Calculated properties

## tetragonal LaSi2 (lanthanum disilicide) (space group No. 141), La on Si's site paired with one Si vacancy
r²SCAN results
remark: not checked against measurements; uses lower magnetic states in which it wasn't relaxed
pressure derivative of the migration enthalpy, ∂Hm/∂p, for jumps within the basal plane: 16.5 Å3
in-plane attempt frequency ν* (Vineyard), basal plane: 6.8 THz
modulus of the saddle-point imaginary phonon frequency for migration perpendicular to the c axis: 1.4 THz